Calculated properties

According to r2SCAN with HSE06 band edges, interstitial C in β-Ga2O3 (C2/m) has a transition level (4+/2+) above Ev of 2.13 eV and a transition level (4+/2+) below Ec of 2.05 eV.
At the r2SCAN with HSE06 band edges level, interstitial B in LaB3O6 (C2/c) (remark: further charges may be stable) shows a transition level (3+/+) above Ev of 3.20 eV and a transition level (3+/+) below Ec of 4.19 eV.
At the DFT-HSE06 level, interstitial H in half-Heusler ScNiSb (F-43m) shows a transition level (+/−) above Ev of 0.23 eV and a transition level (+/−) below Ec of 0.16 eV.
According to DFT-HSE06, a Sb vacancy (V_Sb) in In2AlSb3 (I-4m2) (site 2c at 0 0.5 0.25) has a transition level (+/−) above Ev of 0.45 eV and a transition level (+/−) below Ec of 0.49 eV.
According to r2SCAN with HSE06 band edges, vanadium on the Y site in Rb2TbYO4 (P-3m1) (remark: 4f levels left out) has a double donor level (2+/+) above Ev of 2.24 eV, a double donor level (2+/+) below Ec of 3.07 eV, a donor level (+/0) above Ev of 2.82 eV, a donor level (+/0) below Ec of 2.48 eV, an acceptor level (0/−) above Ev of 3.91 eV and an acceptor level (0/−) below Ec of 1.39 eV.
At the DFT-HSE06 level, an In vacancy (V_In) in Zn3InGaO6 (R3m) shows a donor level (+/0) above Ev of 0.71 eV.
According to DFT-HSE06, a H interstitial paired with a H interstitial (H_i–H_i) in rhombohedral lanthanum aluminate has a transition level (2+/0) above Ev of 3.37 eV, a transition level (2+/0) below Ec of 2.10 eV, a transition level (0/2−) above Ev of 5.40 eV and a transition level (0/2−) below Ec of 0.06 eV.
At the r2SCAN with HSE06 band edges level, Al on the N site (Al_N) in Al2(CN2)3 (R-3c) (remark: further charges may be stable) shows a transition level (0/2−) above Ev of 3.26 eV and a transition level (0/2−) below Ec of 0.92 eV.
According to r2SCAN with HSE06 band edges, W on the Ta site (W_Ta) in thoreaulite (SnTa2O6) has a donor level (+/0) above Ev of 2.02 eV, a donor level (+/0) below Ec of 1.02 eV, an acceptor level (0/−) above Ev of 2.27 eV and an acceptor level (0/−) below Ec of 0.76 eV.
According to r2SCAN with HSE06 band edges, Nb on the Ti site (Nb_Ti) in titanium orthosilicate (F-43m) (remark: further charges may be stable) has a donor level (+/0) above Ev of 4.60 eV and a donor level (+/0) below Ec of 1.26 eV.
At the DFT-HSE06 level, Sb on W's site in 2H-WS2 (P63/mmc) (remark: further charges may be stable) shows an acceptor level (0/−) above Ev of 0.28 eV and an acceptor level (0/−) below Ec of 1.27 eV.
According to DFT-HSE06, Se on P's site in AsP5 (Cm) (site 2a at 0.26 0 0.14) has a donor level (+/0) above Ev of 0.25 eV, a donor level (+/0) below Ec of 0.52 eV, an acceptor level (0/−) above Ev of 0.47 eV and an acceptor level (0/−) below Ec of 0.30 eV.
According to r2SCAN with HSE06 band edges, an O vacancy (V_O) in cubic yttrium oxide (Ia-3) (remark: further charges may be stable) has a double donor level (2+/+) above Ev of 2.97 eV, a double donor level (2+/+) below Ec of 2.68 eV, a donor level (+/0) above Ev of 4.19 eV, a donor level (+/0) below Ec of 1.46 eV, an acceptor level (0/−) above Ev of 5.29 eV and an acceptor level (0/−) below Ec of 0.36 eV.
At the r2SCAN+rVV10 with HSE06 band edges level, Nb on the Sn site (Nb_Sn) in 2H-tin disulfide (P-3m1) (remark: further charges may be stable) shows an acceptor level (0/−) above Ev of 1.70 eV and an acceptor level (0/−) below Ec of 0.62 eV.
According to DFT-HSE06, interstitial H in In2AlAs3 (I-4m2) has a transition level (+/−) above Ev of 0.83 eV and a transition level (+/−) below Ec of 0.29 eV.
According to DFT-HSE06, a S interstitial (S_i) in Bi2TeS2 (R3m) (remark: further charges may be stable) has a transition level (4+/2+) above Ev of 0.54 eV, a transition level (4+/2+) below Ec of 0.62 eV, a transition level (2+/0) above Ev of 0.56 eV and a transition level (2+/0) below Ec of 0.60 eV.
According to DD-RSH-CAM, W on the Ta site (W_Ta) in Ta2Pt3Se8 (Pbam) (remark: further charges may be stable) has a donor level (+/0) above Ev of 0.88 eV and a donor level (+/0) below Ec of 0.31 eV.
According to DD-RSH-CAM, interstitial Ti in LiNbO3-type MgTiO3 (R3c) has a transition level (4+/3+) above Ev of 4.09 eV and a transition level (4+/3+) below Ec of 2.37 eV.
At the r2SCAN with HSE06 band edges level, Pd on the Ta site (Pd_Ta) in B-tantalum pentoxide shows a triple acceptor level (2−/3−) above Ev of 3.10 eV, a triple acceptor level (2−/3−) below Ec of 1.60 eV, a transition level (3−/4−) above Ev of 4.51 eV and a transition level (3−/4−) below Ec of 0.19 eV.
At the DFT-HSE06 level, Ba on the In site (Ba_In) in ZB indium arsenide shows a donor level (+/0) above Ev of 0.27 eV and a donor level (+/0) below Ec of 0.16 eV.
At the DFT-HSE06 level, a Ta vacancy (V_Ta) in double perovskite Sr2InTaO6 shows a triple donor level (3+/2+) above Ev of 1.13 eV and a triple donor level (3+/2+) below Ec of 4.71 eV.
According to r2SCAN with HSE06 band edges, W on Ta's site in M-type LuTaO4 (C2/c) has a donor level (+/0) above Ev of 3.94 eV, a donor level (+/0) below Ec of 1.78 eV, an acceptor level (0/−) above Ev of 4.67 eV and an acceptor level (0/−) below Ec of 1.05 eV.
According to r2SCAN with HSE06 band edges, N on Zn's site in Zn2VN3 (Cmc21) has a transition level (3+/+) above Ev of 0.82 eV and a transition level (3+/+) below Ec of 1.52 eV.
According to r2SCAN with HSE06 band edges, Fe on the Y site (Fe_Y) in YAG garnet has an acceptor level (0/−) above Ev of 3.54 eV, an acceptor level (0/−) below Ec of 2.71 eV, a double acceptor level (−/2−) above Ev of 5.96 eV and a double acceptor level (−/2−) below Ec of 0.30 eV.